IrBi3 in Im-3 was studied in r2SCAN meta-GGA, where its isotropic Poisson ratio (VRH) equals 0.268, its polycrystalline longitudinal sound velocity equals 3.534 km/s, its transverse sound velocity v$_{t}$ of the polycrystalline aggregate equals 1.990 km/s and its elastic Debye temperature θ$_{D}$ equals 215.1 K.